| Formula | Space group | Theory | Mean Bader basin volume (Mn) [Å³] | Mean Bader basin volume (V) [Å³] | Mean Bader basin volume (S) [Å³] |
|---|---|---|---|---|---|
| MnVS3 | P21/m, #11 | r²SCAN | 10.0 | 9.4 | 22.8 |